Simulation summary

HSE run on a-InGaZnO (In:Ga:Zn = 1:4:1) with one O atom replaced by N, former O site (originally 2 × Zn at 1.96/1.98 Å, 1 × Ga at 2.02 Å, 1 × In at 2.17 Å) (remark: a learned potential made the glass; not checked against measurements, and a related check on crystals missed; a single hole may be bound too weakly; one site in one model; includes a lasting rearrangement of the glass) finished: effective U of the defect = -0.76 eV
HISS run on self-trapped holes (a peroxide at charge +2) in amorphous In-Ga-Zn oxide (In:Ga:Zn = 3:1:2), on atoms within a few Å of an O site at the top of the valence band, originally bonded to Zn at 1.86 Å, Zn at 1.92 Å, Zn at 1.96 Å (remark: a learned potential made the glass; not checked against measurements, and a related check on crystals missed; a single hole may be bound too weakly; one site in one model) finished: effective U of the defect = -0.44 eV